[r²SCAN+rVV10] Sr4GeAs4 (space group P-43n, cubic): E_surf of the energetically most favourable (001) termination = 0.611 J/m2